crystal & symmetry & functional & calculated largest gap near E_F [eV] & calculated energy gap between occupied and unoccupied states [eV] \\
\hline
cesium rubidium lithium selenide (CsRbLi₂Se₂) & P4mm & DFT-HSE06 & 3.250 & 3.250 \\